Q: What does r²SCAN-D4//ωB97X-D3(BJ) give for the gas-phase dissociative electron attachment e⁻ + HfCp2H → HfCpH + Cp⁻ (remark: not checked against measurements; a ground state's spin is unsure; a structure keeps a stray imaginary mode)?
A: The thermodynamic threshold energy at 0 K is 3.14 eV.